r²SCAN gives NbV2W9 (#71) a shear modulus (Hill average) of 124.9 GPa, a Young's modulus (Hill average) of 327.2 GPa, an energy of mixing from VW3 and NbW3 in the Fm-3m structure of 9.695 meV/atom, a Poisson's ratio (Hill average) of 0.310, a longitudinal speed of sound in a polycrystal of 5.257 km/s and a transverse speed of sound in a polycrystal of 2.759 km/s. PET-OMat-S (machine-learned potential) gives YZrPSe (#160) a shear modulus (Hill average) of 54.01 GPa, a Young's modulus (Hill average) of 135.8 GPa, an elastic constant C11 of 149.1 GPa, an elastic constant C12 of 54.44 GPa, an elastic constant C13 of 66.02 GPa and an elastic constant C33 of 170.1 GPa. MEAM (force field) gives MnFe2Ni2 (#166) a shear modulus (Hill average) of 59.44 GPa, a Young's modulus (Hill average) of 159.1 GPa, an elastic constant C11 of 279.7 GPa, an elastic constant C12 of 107.2 GPa, an elastic constant C13 of 93.01 GPa and an elastic constant C33 of 329.1 GPa. GGA-PBEsol predicts that YIn2N3 (#71) has a shear modulus (Hill average) of 96.24 GPa, a Young's modulus (Hill average) of 243.3 GPa, a Poisson's ratio (Hill average) of 0.264, a longitudinal speed of sound in a polycrystal of 6.295 km/s, a transverse speed of sound in a polycrystal of 3.563 km/s and an elastic Debye temperature of 499.6 K.